Calculated properties

Within r²SCAN+rVV10, the reaction PH3(g) → PH2* + H* (dissociative adsorption; PH2 goes to the Al atom and H to the As atom) at two bonded surface atoms (bare Al and bare As) on bare AlAs(110) (1.36 nm² cell) is found to have a length of the new P-Al bond in the product of 2.34 Å and a length of the new H-As bond in the product of 1.51 Å.
Within DFT (PBEsol), wurtzite Zn0.67Mg0.33O with Ce on 4.17% of the cation sites and compensating vacancies on 4.17% of the cation sites (stress-free, one quasi-random Zn28Mg16Ce2O48 cell) (remark: not checked against measurements) is found to have a static permittivity perpendicular to c (at fixed strain) of 8.66 and a static permittivity along c (at fixed strain) of 12.27.
Within optB86b-vdW on r²SCAN geometries, the Ni<sub>Ta</sub> defect in Ta<sub>2</sub>N (P-31m, no. 162) (rich limits set by the pure elements or spontaneous vacancies, ignoring other compounds) (remark: not checked against measurements) is found to have a solution energy (Ta-rich, Ni from bulk Ni) of 2.18 eV and a solution energy (N-rich, Ni from bulk Ni) of 0.63 eV.
The As<sub>Zr</sub> defect in monoclinic ZrO<sub>2</sub> (P2<sub>1</sub>/c, no. 14) (charge -2, spin 1/2, about C1 symmetry, nucleus: O with 3 Zr at 2.06 to 2.17 Å, 3.34 Å from the atom with the most spin) was studied in HSE06 hybrid DFT (remark: this charge is never the stable one; the sign means little, as η is near 1), where its quadrupole coupling eQVzz/h of ¹⁷O equals -0.71 MHz and its field-gradient asymmetry η equals 0.95.
HCN* on ScSi(010) (Sc/Si termination, cell with c < a < b) was studied in optB88-vdW//rev-vdW-DF2 (remark: the same calculation in rev-vdW-DF2 missed its lab check), where its adsorption energy (negative if bound) equals -1.86 eV and its formation energy (against CH4(g), NH3(g) and H2(g)) equals 1.23 eV.
a free-standing 2H-MoTe<sub>2</sub> monolayer containing Mo_Te next to V_Te in the opposite Te sublayer was studied in r²SCAN+rVV10 with spin–orbit coupling (remark: such values missed their lab check), where its transition level above valence band (+2/+1) equals -0.63 eV, its transition level below conduction band (+2/+1) equals 1.67 eV, its transition level relative to the vacuum level (+2/+1) equals -5.58 eV, its transition level above valence band (+1/0) equals 0.03 eV, its transition level below conduction band (+1/0) equals 1.00 eV and its transition level relative to the vacuum level (+1/0) equals -4.91 eV.
Within HSE06-D3//r²SCAN+rVV10, HexSH adsorbed on hydroxylated monoclinic HfO2(-111), with 2.3 terminal OH and 2.3 bridging OH per nm² (coverage 0.76 per nm², intact) (remark: not checked against measurements) is found to have an adsorption energy (negative if bound) of -1.55 eV.
a short-circuited SrRuO<sub>3</sub>/BaTiO<sub>3</sub>/SrRuO<sub>3</sub> (001) capacitor with a tetragonal P4mm film and SrO-terminated electrodes (25 cation planes thick, ending in TiO2, cubic perovskite SrRuO3 strained to fit the film, abrupt single-domain model, planes counted from the interface that the polarization points away from) was studied in r²SCAN+rVV10 (remark: not checked against measurements), where its out-of-plane polar cation-anion offset in cation plane 25 equals 0.07 Å.
Si(100)-(2×1), with one H on each dimer atom, after replacing 5.1 H per nm² by F (1.18 nm² cell) was studied in r²SCAN+rVV10, where its mean Bader charge (added F bonded to 1 Si) equals -0.87 e and its mean F-Si bond length (added F bonded to 1 Si) equals 1.605 Å.
A Zn atom (neighbours O at 1.86, 1.88 and 1.89 Å; nearest metal Ga at 2.94 Å; 3.48 Å from the defect) at interstitial H (charge +1; as a hydroxyl; nearest metals Ga at 2.4 Å, In at 2.7 Å, Ga at 2.8 Å, Zn at 2.9 Å and In at 3.5 Å) in low-density a-InGaZnO<sub>4</sub> model with ρ = 5.53 g·cm⁻³ was studied in LAK ΔSCF on r²SCAN geometries (remark: not checked against measurements; a learned potential made the glass; without the cell's charged background, about 0.2 eV higher per unit of positive charge), where its core-level Zn 2p binding-energy shift (relative to its element's mean in the defect-free film) equals 0.43 eV.
An O atom (bonded to 1 Ga and 3 Zn; 3.55 Å from the defect) at interstitial H (charge -1; as H on metal; nearest metals Zn at 1.7 Å, Zn at 1.9 Å, Zn at 2.3 Å, Zn at 2.8 Å and Zn at 3.0 Å) in amorphous gallium zinc oxide with an atomic Ga:Zn ratio of 1:1 was studied in r2SCAN meta-GGA (remark: not checked against measurements; a learned potential made the glass; usually not the lowest form at this charge; includes a lasting rearrangement of the glass; without the cell's charged background, about 0.2 eV higher per unit of positive charge; with the core hole its sign may differ), where its initial-state O 1s binding-energy shift (relative to its element's mean in the defect-free film) equals 0.32 eV and its initial-state O 1s binding-energy shift (relative to the same atom without the defect) equals 0.04 eV.
the reaction MoO2Cl* → MoOCl* + O* on Mo(110) was studied in rev-vdW-DF2 (remark: this method missed its lab check), where its activation barrier from the adsorbed reactant equals 0.37 eV.
the aqueous equilibrium [CoF5(H2O)]²⁻ + F⁻ ⇌ [CoF6]³⁻ + H2O was studied in ωB97M-V/SMD//B3LYP-D4 with no outer waters (remark: this method missed its lab check; the method's mean absolute error on like measurements is 8.1 log units; a species may have a lower form), where its log10 of the binding constant at 25 °C equals 4.9 and its standard Gibbs energy of reaction at 25 °C equals -28.1 kJ/mol.
anatase TiO2 with 2 Sc for Ti and 2 interstitial H in 8 formula units (lowest arrangement found, stress-free) was studied in HSE06 on r²SCAN+rVV10 geometries (remark: the same calculation in r2SCAN+rVV10 missed its lab check; these methods wrongly put other TiO2 phases below rutile), where its energy relative to the rutile phase equals -29.0 meV per formula unit.
Within r2SCAN meta-GGA, layered hexagonal AlN doped with 41.7 cat% Er, held flat (stress-free, one quasi-random Al28Er20N48 cell) (remark: not checked against measurements) is found to have an energy relative to the wurtzite phase of 161.9 meV per formula unit.
Within rev-vdW-DF2//r²SCAN+rVV10, the reaction GeCl4(g) → GeCl3* + Cl* (dissociative adsorption) at the two atoms of one dimer (bare Ge and bare Ge) on otherwise hydrogen-covered silicon (001)-(2×1) surface (2.36 nm² cell) (remark: r2SCAN+rVV10 missed its lab check on barriers) is found to have an activation barrier (from the adsorbed state) of 0.16 eV, a transition-state energy (relative to the separated reactants) of -0.26 eV, a reverse barrier of 2.10 eV and an overall barrier (largest rise from any state to a later one) of 0.16 eV.
Within r²SCAN on r²SCAN+rVV10 geometries, the 8-cation-layer α-Al<sub>2</sub>O<sub>3</sub>(01-12) slab (corundum, R-3c) in vacuum (indexed on a 4.8 × 4.8 × 13.0 Å cell, with 2 H2O taken up on each face per 24 Å² cell) (remark: not checked against measurements; sensitive to the arrangement of H) is found to have a magnitude of the difference between its faces' vacuum levels of 0.01 eV.
Cu substituting for Al at the metastable form of the coincidence interface of RuAl(110) with O-terminated α-quartz SiO2(0001) (one solute atom per 1.26 nm², matched at 10:6 surface cells, rotated by 0°, SiO2 strained by 1.1% and -1%) was studied in r2SCAN meta-GGA (remark: not checked against measurements; an idealized interface, with no sites tried inside the SiO2; the partner has distorted; the clean interface may be only metastable; may not be fully relaxed; the host has moments that may be an artifact; the interface was relaxed in a higher electronic state; the conductor would break within itself first; the fracture surfaces are metastable; the bare oxygen-rich face may have a lower form), where its free-surface segregation energy from a substitutional site in bulk RuAl (negative if bound) (solute on the RuAl fracture surface) equals -1.19 eV.
HN(CH<sub>3</sub>)<sub>2</sub>* dissociation to N(CH<sub>3</sub>)<sub>2</sub>* + H* over Si-terminated TiSi(210) (lattice constants b < c < a) was studied in harmonic transition-state theory on RPBE//rev-vdW-DF2, where its log10 of the forward rate constant in s⁻¹ (200 °C) equals 3.4, its log10 of the forward rate constant in s⁻¹ (300 °C) equals 5.2, its log10 of the forward rate constant in s⁻¹ (400 °C) equals 6.5, its log10 of the backward rate constant in s⁻¹ (300 °C, per site at unit coverages) equals 9.4 and its log10 of the reaction probability per collision from the gas (300 °C) equals -6.9.
Cu substituting for Al at the metastable form of the Σ5 (310)[001] symmetric tilt grain boundary in θ-CuAl2 (one antisite atom per 0.91 nm²) was studied in r2SCAN meta-GGA (remark: not checked against measurements), where its Rice-Wang change in the work of separation per antisite atom (negative if embrittling) (antisite atom left where the cleavage finds it) equals 0.45 eV, its change in the work of separation per area (antisite atom left where the cleavage finds it) equals 0.08 J/m² and its free-surface segregation energy from a substitutional site in bulk CuAl2 (negative if bound) (antisite atom left where the cleavage finds it) equals -0.30 eV.
upward diffusion of subsurface oxygen at the Al/Sc-terminated (111) facet of Al<sub>3</sub>Sc (1.1 O atoms/nm², from its most stable site 2.15 to 4.3 Å deep to that up to 2.15 Å deep) was studied in rev-vdW-DF2 (remark: not checked against measurements), where its overall barrier (without zero-point energy) equals 0.14 eV, its zero-point correction to the barrier equals -0.02 eV and its rate prefactor (300 °C) equals 7.2e+12 s⁻¹.
Within DFT (PBEsol), interstitial N at the coincidence interface of RuAl(110) with Ti-terminated TiN(111) (one solute atom per 1.64 nm², matched at 13:21 surface cells, rotated by 11.3°, TiN strained by 1.7% and -1.2%) (remark: the same calculation in r2SCAN missed its lab check; an idealized interface, with no sites tried inside the TiN; the conductor would break within itself first) is found to have a Rice-Wang change in the work of separation per solute atom (negative if embrittling) (solute on the TiN fracture surface) of -0.66 eV.
an isolated neutral Mn–Y atom pair (lowest electronic state found, spin-unrestricted) was studied in scalar-relativistic LDA (remark: unlike r2SCAN's), where its net number of unpaired spins (0.3 Å apart) equals 2, its net number of unpaired spins (0.35 Å apart) equals 0.00, its net number of unpaired spins (0.45 Å apart) equals 2, its net number of unpaired spins (0.5 Å apart) equals 0.00 and its net number of unpaired spins (1.5 Å apart) equals 0.00.
Within optB88-vdW//rev-vdW-DF2, CH<sub>3</sub>C(CH<sub>3</sub>)NC* → CH<sub>3</sub>C(CH<sub>2</sub>)NC* + H* on Si-precovered Ni/Si-terminated NiSi(111) (13.0 Si/nm²) (1.16 nm² cell) (remark: the same calculation in rev-vdW-DF2 missed its lab check on clean surfaces' barriers; the surface itself rearranges) is found to have a reverse activation barrier from the separately adsorbed products of 0.97 eV.